Calculated properties

| Compound | Symmetry | System | Method | Remark | Result |
|---|---|---|---|---|---|
| SrCu₂Sb₂ | P4/nmm | at the r2SCAN equilibrium geometry | r2SCAN+SOC + Boltzmann transport with a constant mean free path | the same calculation in r2SCAN missed its lab check; so anisotropic that a polycrystal's value can lie far from the mean | ordinary weak-field Hall coefficient at 295 K (negative if electron-like) (field along a) 7.47 ×10⁻¹⁰ m³/C; ordinary weak-field Hall coefficient at 295 K (negative if electron-like) (field along c) 2.71 ×10⁻¹⁰ m³/C; ordinary weak-field Hall coefficient at 295 K (negative if electron-like) (averaged over directions) 5.88 ×10⁻¹⁰ m³/C |
| Nb₃Rh | Pm-3n | at the r2SCAN equilibrium geometry | r2SCAN+SOC + Boltzmann transport with a constant mean free path | the same calculation in r2SCAN missed its lab check | ordinary weak-field Hall coefficient at 295 K (negative if electron-like) 0.455 ×10⁻¹⁰ m³/C |
| ScRuSi | P-62m | at the r2SCAN equilibrium geometry | HSE06 + Boltzmann transport with a constant relaxation time | the same calculation in r2SCAN missed its lab check on Hall coefficients for a constant mean free path; the mean Hall coefficient's sign depends on the scattering that is assumed; so anisotropic that a polycrystal's value can lie far from the mean; numerically unsure, as it hardly conducts in one direction | ordinary weak-field Hall coefficient at 295 K (negative if electron-like) (field along a) 6.16 ×10⁻¹⁰ m³/C; ordinary weak-field Hall coefficient at 295 K (negative if electron-like) (field along c) 35.3 ×10⁻¹⁰ m³/C; ordinary weak-field Hall coefficient at 295 K (negative if electron-like) (averaged over directions) 15.9 ×10⁻¹⁰ m³/C |
| Be₄B | P4/nmm | at the r2SCAN equilibrium geometry | LAK + Boltzmann transport with a constant mean free path | the same calculation in r2SCAN missed its lab check; so anisotropic that a polycrystal's value can lie far from the mean | ordinary weak-field Hall coefficient at 295 K (negative if electron-like) (field along a) 1.36 ×10⁻¹⁰ m³/C; ordinary weak-field Hall coefficient at 295 K (negative if electron-like) (field along c) -0.568 ×10⁻¹⁰ m³/C; ordinary weak-field Hall coefficient at 295 K (negative if electron-like) (averaged over directions) 0.718 ×10⁻¹⁰ m³/C |
| Ag₃BO₃ | R32 | at the r2SCAN equilibrium geometry | LAK + Boltzmann transport with a constant relaxation time | the same calculation in r2SCAN missed its lab check on Hall coefficients for a constant mean free path; its Fermi surface is small, so slight doping could change this greatly; the lattice has imaginary phonons at 295 K in one or more functionals; a component's sign depends on the scattering that is assumed | ordinary weak-field Hall coefficient at 295 K (negative if electron-like) (field along a) -175 ×10⁻¹⁰ m³/C; ordinary weak-field Hall coefficient at 295 K (negative if electron-like) (field along c) -221 ×10⁻¹⁰ m³/C; ordinary weak-field Hall coefficient at 295 K (negative if electron-like) (averaged over directions) -190 ×10⁻¹⁰ m³/C |
| Zr3Au2Al | Fd-3m | r2SCAN structure | r2SCAN+SOC + Boltzmann transport with a constant relaxation time | the same calculation in r2SCAN missed its lab check on Hall coefficients for a constant mean free path | ordinary weak-field Hall coefficient at 295 K (negative if electron-like) 16.8 ×10⁻¹⁰ m³/C |
| δ-Ni₂Al₃ | P-3m1 | at the r2SCAN equilibrium geometry | LAK + Boltzmann transport with a constant mean free path | the same calculation in r2SCAN missed its lab check | ordinary weak-field Hall coefficient at 295 K (negative if electron-like) (field along a) 3.01 ×10⁻¹⁰ m³/C; ordinary weak-field Hall coefficient at 295 K (negative if electron-like) (field along c) 4.07 ×10⁻¹⁰ m³/C; ordinary weak-field Hall coefficient at 295 K (negative if electron-like) (averaged over directions) 3.36 ×10⁻¹⁰ m³/C |
| LiIn | Fd-3m | r2SCAN structure | r2SCAN + Boltzmann transport with a constant relaxation time | this method missed its lab check on Hall coefficients for a constant mean free path; the lattice has imaginary phonons at 295 K in one or more functionals; the mean Hall coefficient's sign depends on the scattering that is assumed | ordinary weak-field Hall coefficient at 295 K (negative if electron-like) 44.8 ×10⁻¹⁰ m³/C |
| Mg₂Pb | Pnma | r2SCAN cell and atomic positions, with c > a > b | r2SCAN+SOC + Boltzmann transport with a constant relaxation time | the same calculation in r2SCAN missed its lab check on Hall coefficients for a constant mean free path; a component's sign depends on the scattering that is assumed | ordinary weak-field Hall coefficient at 295 K (negative if electron-like) (field along a) -7.35 ×10⁻¹⁰ m³/C; ordinary weak-field Hall coefficient at 295 K (negative if electron-like) (field along b) -21.8 ×10⁻¹⁰ m³/C; ordinary weak-field Hall coefficient at 295 K (negative if electron-like) (field along c) -11.7 ×10⁻¹⁰ m³/C; ordinary weak-field Hall coefficient at 295 K (negative if electron-like) (averaged over directions) -13.6 ×10⁻¹⁰ m³/C |
| YPdIn | P-62m | at the r2SCAN equilibrium geometry | r2SCAN+SOC + Boltzmann transport with a constant mean free path | the same calculation in r2SCAN missed its lab check; may not be converged; so anisotropic that a polycrystal's value can lie far from the mean | ordinary weak-field Hall coefficient at 295 K (negative if electron-like) (field along a) 0.323 ×10⁻¹⁰ m³/C; ordinary weak-field Hall coefficient at 295 K (negative if electron-like) (field along c) 7.38 ×10⁻¹⁰ m³/C; ordinary weak-field Hall coefficient at 295 K (negative if electron-like) (averaged over directions) 2.68 ×10⁻¹⁰ m³/C |
| La₃TiBi₅ | P6₃/mcm | at the r2SCAN equilibrium geometry | r2SCAN + Boltzmann transport with a constant relaxation time | this method missed its lab check on Hall coefficients for a constant mean free path; without dispersion, so weakly bound layers or chains may lie too far apart; the mean Hall coefficient's sign depends on the scattering that is assumed; so anisotropic that a polycrystal's value can lie far from the mean | ordinary weak-field Hall coefficient at 295 K (negative if electron-like) (field along a) 11.0 ×10⁻¹⁰ m³/C; ordinary weak-field Hall coefficient at 295 K (negative if electron-like) (field along c) -9.33 ×10⁻¹⁰ m³/C; ordinary weak-field Hall coefficient at 295 K (negative if electron-like) (averaged over directions) 4.21 ×10⁻¹⁰ m³/C |
| ScPdSn | P-62c | at the r2SCAN equilibrium geometry | PBEsol + Boltzmann transport with a constant relaxation time | the same calculation in r2SCAN missed its lab check on Hall coefficients for a constant mean free path; a component's sign depends on the scattering that is assumed; so anisotropic that a polycrystal's value can lie far from the mean | ordinary weak-field Hall coefficient at 295 K (negative if electron-like) (field along a) -2.06 ×10⁻¹⁰ m³/C; ordinary weak-field Hall coefficient at 295 K (negative if electron-like) (field along c) 9.85 ×10⁻¹⁰ m³/C; ordinary weak-field Hall coefficient at 295 K (negative if electron-like) (averaged over directions) 1.91 ×10⁻¹⁰ m³/C |